Task: estimate the r²SCAN result for Pt5Zn3 in Cmmm (-1% uniaxial strain along [001]).
Answer: density of states within about 0.2 eV of the Fermi energy 0.520 states/eV per atom, strain energy 0.615 meV per atom and longitudinal stress in uniaxial tension (+) or compression (−) -1.287 GPa

Task: estimate the TASK result for InB3P3As in Cm (at 4 GPa).
Answer: calculated bandgap 0.22 eV